Simulation summary

SiHCl3 adsorbed on Ni-terminated δ-Ni2Si(100) (axes b < a < c) precovered with 5.7 CO per nm², A = 1.05 nm²; rev-vdW-DF2 (remark: the layer rearranges into a higher form than its reference, and a lower one may exist; it may split as it lands); d(Si_ads–Ni_surf), shortest 2.26 Å; d(H_ads–Ni_surf), shortest 1.50 Å; longest intra-adsorbate Cl-Si bond length 2.10 Å; intra-adsorbate Si–H bond length 1.81 Å